With DFT-PBEsol, we obtain for GaBiTe₂ in P1̄, #2 an atomic volume of 30 Å^3/atom.

Calculations on MgHg₂Zn₂Se₅ in C222₁, #20 with DFT-HSE06 yield a formation energy of -0.7 eV per atom.

With DFT-HSE06, we obtain for Ti₃SSe₂Te₃ in P3m1, #156 a theoretical band gap of 0.0 eV.

Calculations on SrNdPd₂As₂ in Imm2, #44 with MACE-MPA-0 (machine-learned potential) yield a Hill-averaged shear modulus GH of 31.49 GPa, a Hill Young's modulus EH of 82.99 GPa, a ν (Hill average) of 0.318, a vL (polycrystal) of 4.023 km/s, a transverse sound velocity vt of the polycrystalline aggregate of 2.080 km/s and a Debye temperature from elastic constants of 245.2 K.

With mBEEF, we obtain for PuAl3 in Pm-3m (+1.5% biaxial strain in the (001) plane) a N(E) within ~0.4 eV of EF of 0.994 states/eV per atom, a maximum local spin moment of 5.425 μB, a strain energy of 4.714 meV atom⁻¹ and a ⟨σ∥⟩ (tension positive) of 2.524 GPa.

Calculations on BaAg₂HfTeS₂Se in P1, #1 with DFT-PBEsol (remark: doubtful) yield a reciprocal of the direction-averaged inverse hole effective mass of 0.658 m0.

With BLYP, we obtain for HfTi₂P₄ in Immm, #71 a theoretical band gap of 0.0 eV.

With DFT-PBEsol, we obtain for Cs₆TaNbPo₈ in P4̄3m, #215 an average electron effective mass of 0.78 m0.

Calculations on MnPtCuAl in F-43m (spins tetrahedral) with DFT-PBEsol yield a magnetization M of 0.0 μ_B/atom.

With DFT-HSE06, we obtain for Eu2H3Cl in P-3m1 (+2.4% biaxial strain in the (0001) plane) (remark: doubtful: the result may have an error that comes from the set-up or the analysis) a strain energy of 3.469 meV atom⁻¹.

With DFT-PBEsol, we obtain for NbMoMgC in P3̄m1, #164 a N(E) within ~0.2 eV of EF of 0.643 states/eV per atom, a Hill-averaged shear modulus GH of 89.57 GPa, a Hill Young's modulus EH of 220.0 GPa, a C11 of 285.1 GPa, a C12 of 83.14 GPa and a C13 of 68.79 GPa.

With DFT-HSE06, we obtain for Sr₃Ta₂ZrO₉ in P3̄m1, #164 a bulk elastic modulus of 189 GPa.

Calculations on K₂GeBr₆ in I4/m, #87 with DFT-HSE06 yield a formation energy of -1.2 eV per atom.

With DFT-HSE06, we obtain for LaNd2SnO in P4/mmm (-2% biaxial strain in the (001) plane) an atomic volume of 24 Å^3/atom.

With PBEsol+DMFT, we obtain for Mn2Au3 in I4/mmm (+1% biaxial strain in the (001) plane) a largest persistent d-electron local moment in the paramagnet of 3.845 μB and a largest instantaneous d-electron local moment of 3.936 μB.

With SevenNet-l3i5 (machine-learned potential), we obtain for HgMg₇S₆Se₂ in P3m1, #156 a C44 of 15.09 GPa, a ν (Hill average) of 0.346, a vL (polycrystal) of 4.959 km/s, a transverse sound velocity vt of the polycrystalline aggregate of 2.404 km/s and a Debye temperature from elastic constants of 276.7 K.

With DFT-PBEsol, we obtain for PtNi6Au in P4/mmm (-2.25% biaxial strain in the (001) plane, other dimensions held) a N(E) within ~0.2 eV of EF of 1.552 states/eV per atom, a spin polarisation in the vicinity of the Fermi level of -68.50 %, a maximum local spin moment of 0.574 μB and a ⟨σ∥⟩ (tension positive) of -12.36 GPa.

Calculations on Mg₂AgO₆I in R3, #146 with DFT-r2SCAN yield an atomic volume of 11 Å^3/atom.

Calculations on MoCl₆ in P3̄1m, #162 (under an applied pressure of 1 GPa) with HSE06+D3 (remark: doubtful) yield a reciprocal of the direction-averaged inverse hole effective mass of 1.827 m0.

Calculations on Ti₄NiGaN₂ in P6̄m2, #187 (ε = -1.5% along [11̄00], all other strain components zero) with LAK yield a N(E) within ~0.2 eV of EF of 0.609 states/eV per atom.

Calculations on RbBiSTe in R3m, #160 with SevenNet-0 (machine-learned potential) (remark: without LO-TO splitting) yield a highest optical phonon frequency at Γ of 185 1/cm.

With DFT-r2SCAN, we obtain for MnFe₂Al in P4/mmm, #123 (remark: doubtful; without LO-TO splitting) a highest optical phonon frequency at Γ of 368 1/cm.

With DFT-HSE06, we obtain for MgLa₂O₄ in Cmce, #64 a lattice parameter a of 5.501 Å, a b lattice parameter of 12.40 Å, a lattice constant c of 5.610 Å, a calculated density of 6.355 g cm⁻³ and a mean nearest-neighbour distance of 2.149 Å.

With DFT-PBEsol, we obtain for Cs₂NaLi₂Br₅ in P1, #1 (P1 site ordering) an atomic volume of 32 Å^3/atom.